Simulation summary

An In atom (neighbours O at 2.04, 2.07, 2.11 and 2.11 Å; nearest metal Zn at 3.16 Å; 3.92 Å from the defect) at an O vacancy (charge +2; the missing O was bonded to 3 Ga; nearest metals Ga at 1.7 Å, Ga at 2.1 Å, Ga at 2.7 Å, Ga at 2.7 Å and In at 3.3 Å) in a-InGaZnO4 (cooling rate 3 K/ps) was studied in HSE06 ΔSCF on r2SCAN geometries (remark: not checked against measurements; a learned potential made the glass; includes a lasting rearrangement of the glass; without the cell's charged background, about 0.2 eV higher per unit of positive charge), where its In 3d BE shift vs. mean In BE of the defect-free film equals 0.26 eV.